Computed values

| Crystal | Space group | Case | experimental value | Method | Remark | Result |
|---|---|---|---|---|---|---|
| AgAlSSe | Cc, #9 | (010) face, 12.5 Å film | - | PBEsol | - | EA 4.19 eV |
| zinc-blende ZnSe | F-43m | (110) surface, 6.0 Å film | surface energy = 0.6 J/m² ((110) face, fracture energy, fracture experiments) | PBEsol+D3(BJ) | - | surface formation energy 0.76 J m-2 |
| wurtzite aluminum nitride | P63mc, #186 | (11-20) face, 6.2 Å film | - | revPBE | doubtful: it includes the strain energy of another functional's geometry | surface formation energy 2.12 J m-2 |
| NbSF2 | P4/mmm, #123 | Ta_Nb center, 25% Ta | - | r²SCAN | - | density of electronic states g(E) within roughly 0.4 eV on either side of the Fermi level 0.463 states/eV per atom |
| wurtzite BP | P63mc | (10-10) surface, 5.5 Å film | - | AM05 | - | EA 4.37 eV |
| Hf6Co3NiSi6 | Cm, #8 | - | - | SevenNet-l3i5 (machine-learned potential) | - | VRH shear modulus G 68.32 GPa; E_VRH 181.7 GPa; highest zone-center phonon frequency of the computed cell 397.1 1/cm; formation energy referenced to the Cmcm phases of Hf3Co2Si3 and Hf3Ni2Si3 -2.041 meV/atom; Poisson's ratio ν_H in the Hill approximation 0.330; longitudinal sound speed in the polycrystalline material 5.175 km s⁻¹ |
| ordered Na0.5Li0.5TaO3 | R3, #146 | - | - | PBEsol | - | VRH shear modulus G 81.92 GPa; E_VRH 201.0 GPa; elastic stiffness coefficient c11 230.2 GPa; elastic stiffness coefficient c12 46.91 GPa; elastic stiffness coefficient c13 77.41 GPa; elastic stiffness coefficient c33 242.8 GPa |
| In6P4AsSb | Cm, #8 | - | - | PBE | - | E_f -0.19 eV atom⁻¹ |
| Sc2AlN3 | P-3m1, #164 | (10-10) face, 10.7 Å film | - | PBE | - | VBM depth below vacuum 3.90 eV |
| PtSTe | P3m1, #156 | nanosheet, 1 layer | - | PBE+D3(BJ) | - | ⟨d_NN⟩ 2.526 Å; thickness excluding van der Waals radii 2.661 Å; lattice parameter a 3.759 Å |
| Ti2CN | R-3m | neutral N vacancy, 32-atom cell | - | PBEsol | - | density of electronic states g(E) within roughly 0.4 eV on either side of the Fermi level 0.324 states/eV per atom |
| Sc2InN3 | P-3m1, #164 | neutral V_Sc center (site 1 of 2), 36-atom cell | - | PBE | - | average outward breathing displacement of the defect's nearest neighbours 0.164 Å; largest host-atom relaxation distance 0.177 Å |
| Si3Ge2C3 | Fmm2, #42 | - | - | PET-OMAD-S (machine-learned potential) | - | E_f 0.28 eV atom⁻¹ |
| ordered Si0.25Ge0.75O2 | C2, #5 | - | - | revPBE | doubtful: it includes the strain energy of another functional's geometry | E_f -1.72 eV atom⁻¹ |
| SrPd2Ge2 | I4/mmm, #139 | - | - | optB88-vdW | - | density of electronic states g(E) within roughly 0.2 eV on either side of the Fermi level 0.554 states/eV per atom |
| Cs3SF | Pm-3m, #221 | - | - | RPBE | - | highest zone-center phonon frequency of the computed cell 214.9 1/cm |
| Hf2ZrSe6 | C2/m | sheet, 1 layer | - | PBE+D3(BJ) | - | ⟨d_NN⟩ 2.671 Å; thickness excluding van der Waals radii 3.174 Å; lattice parameter a 3.764 Å; lattice constant b 19.37 Å |
| orthorhombic lead(II) chloride | - | In_Pb center, 1 in 8 | - | PET-OMat-S (machine-learned potential) | - | substitution energy E_sub 1.24 eV |
| LaY3N4 | Pm-3m, #221 | - | - | PBEsol | - | formation energy referenced to the Fm-3m phases of LaN and YN 72.47 meV/atom |
| ordered Mg0.25Cd0.75S0.5Te0.5 | R3m, #160 | (11-20) face, 6.5 Å film | - | PBEsol | - | surface formation energy 0.33 J m-2 |
| Zn2PBr | - | sheet | - | rev-vdW-DF2 | - | calculated largest spacing between adjacent energy levels near the Fermi level 0.248 eV; calculated E_LUMO − E_HOMO 0.248 eV |
| Pt2SSe3 | P3m1 | Sb substituting for Se (site 3 of 3), 3.7% Sb | - | PBE+D3(BJ) | doubtful: the average over energy may be far from the value at the Fermi level itself, and can even change the other way | density of electronic states g(E) within roughly 0.4 eV on either side of the Fermi level 0.228 states/eV per atom |
| ordered In0.5Ga0.5P0.25As0.75 | Pmm2, #25 | - | - | PBEsol | doubtful: the smearing may have much effect on the result | bulk elastic modulus 60 GPa |
| gamma-GaSe | R3m | sheet, 3 layers | - | r2SCAN+D3(BJ) | - | ⟨d_NN⟩ 2.445 Å; thickness excluding van der Waals radii 20.90 Å; average layer-to-layer distance 8.074 Å |